Simulation summary

We ran VASP (PBEsol) on Pd₃Au in the L1_2 structure at gold richness 1 and found that its mean work function is 5.33 eV, its workfunction spread is 6 meV and its surface stress (mean) is 0.312 N/m.
We ran r²SCAN+rVV10 on a ZrRhGe(001) slab (Pnma, no. 62) and found that its work function Φ is 4.46 eV.
We ran VASP (PBEsol with hybrid band edges) on 10^20.15 cm⁻³ Ga-doped 4H-SiC from growth at 2200 °C and anion share 1 (remark: in holes, at the solubility limit) and found that its log10 of the maximum achievable doping in cm⁻³ is 15.88.
We ran Quantum ESPRESSO (PBE, equivalent core) on the oxygen-bridged dimer HO–Si(NH)–O–Si–Br on a surface strained by +1.5% and found that its O 1s chemical shift is 0.32 eV and its 2p core-level shift (CLS) of the right-hand silicon atom is 1.50 eV.
We ran r²SCAN+U on perovskite SrCrO₃ and found that its calculated band-gap energy is 0.00 eV.
When BeAl₂Te₄ (I4̄, no. 82) is calculated with HSE06+D3, the calculated min. direct gap is 2.26 eV, the volumetric mass density is 5.01 g cm⁻³ and the formation energy with respect to competing phases is -12 meV/atom.
When TeOBr₂ (P2₁/m, no. 11) is calculated with r²SCAN+D4, the mean atomic volume is 26.0 Å^3/atom.
We ran rev-vdW-DF2 on Sr₂PtI₂ (P3̄m1, no. 164) and found that its volumetric mass density is 5.54 g cm⁻³.
When Cs₂SeBr₆ (Fm3̄m, no. 225) is calculated with DFT (r2SCAN), the electronic dielectric permittivity εel (r2SCAN meta-GGA) is 4.24.
When Tl on Pb's site in Pb2MoO5 (C2/m) is calculated with DFT (r2SCAN), the acceptor-related photoluminescence bandwidth (room temperature) is 0.59 eV and the Huang-Rhys factor of the defect is 22.6.
We ran hybrid DFT (HSE06) on Ca₂SiS₄ (Fd3̄m, no. 227) and found that its calculated band-gap energy is 1.74 eV.
When Si: silicon with 3 N added, in charge state −1, structure 143db7 is calculated with our DFT code (PBEsol), the net change in energy since the start is -0.01 eV.
When a CsCl-type NaF(211) slab is calculated with DFT (r2SCAN), the IP is 6.56 eV.
We ran r²SCAN+rVV10 on BaGePoO6 (P312) and found that its E_f is -1.77 eV atom⁻¹.
When the Hg center in 1e18 cm⁻³ doped Ga₁₇In₁₉N₃₆ of thickness 1000 nm is calculated with HSE06 multiphonon and radiative capture in SRH statistics, the log10 of the Shockley–Read–Hall lifetime is -8.50 s.
When the (111) surface of alpha-VIr (Cmmm) is calculated with r²SCAN+rVV10, the work function Φ is 4.59 eV.
We ran DFT (r2SCAN) on GdCoIn₅ (P4/mmm, no. 123) and found that its E_f is -0.30 eV atom⁻¹.
When a H-LaBO₃(111) slab is calculated with r²SCAN+rVV10, the surface energy is 0.99 J/m².
When Tl₂Zn₃Se₂S₂ (P4̄m2, no. 115) is calculated with hybrid DFT (HSE06), the calculated band-gap energy is 1.15 eV.
When Rb₅GdO₄ (I4̄m2, no. 119) is calculated with DFT (r2SCAN), the mean atomic volume is 27.5 Å^3/atom.
When Ca₅ZnO₆ (C2/m, no. 12) is calculated with DFT (r2SCAN), the mean atomic volume is 13.1 Å^3/atom.
We ran DFT (r2SCAN) on PbFCl-type ZrOS and found that its volumetric mass density is 5.60 g cm⁻³ and its cohesive energy is 6.60 eV atom⁻¹. Experimentally, ZrOS (phase not stated) has a density of 4.87 g/cm³.
We ran DFT-PBEsol on gold on a film of 2 BeTe atomic layers on (110)-oriented InP and found that its work of separation W_sep is 1.32 J/m².
When W₂O₅Cl₂ (C2/m, no. 12) is calculated with r²SCAN+D4, the mean atomic volume is 17.2 Å^3/atom.
When LiNiGa₂ (Fm3̄m, no. 225) is calculated with r²SCAN+rVV10, the volumetric mass density is 6.92 g cm⁻³, the formation energy with respect to competing phases is 6 meV/atom, the cohesive energy is 3.54 eV atom⁻¹ and the density of states at the Fermi level is 0.23 per eV per atom.
When a BaLa₄InN₄(010) slab (Cmmm, no. 65) is calculated with DFT-PBE, the surface energy is 0.15 J/m².
We ran DFT (r2SCAN) on LiPa₉ (C2/m, no. 12) and found that its magnetic moment per atom is 0.00 μB per atom.
When the (10-10) surface of LaRu2 (P63/mmc) is calculated with DFT-PBE, the surface energy is 1.36 J/m².
When CuI (F4̄3m, no. 216) is calculated with DFT (r2SCAN), the electronic dielectric permittivity εel (r2SCAN meta-GGA) is 5.71. Experimentally, CuI (zincblende, F-43m) has an electronic permittivity of 5.5.
When a 0.7 µm layer of doped (1 × 10¹⁵/cm³) AlP is calculated with VASP (mBJ), the breakdown voltage VB is 49.6 V and the electron-initiated impact ionisation threshold is 3.83 eV.
We ran VASP (PBE, half hole) on the sulfur-bridged dimer H₃CO–Si(O)(O)–S–Si–H on a surface strained by +1.5% and found that its O 1s chemical shift is 0.49 eV and its 2p core-level shift (CLS) of the left silicon atom is 3.26 eV.
We ran r²SCAN (on a learned potential's structures, which DFT didn't relax again where its forces were small, with any size correction from that potential's own relaxations) on podlesnoite (BaCa₂(CO₃)₂F₂) and found that its Em(V_Ca) is 1.82 eV.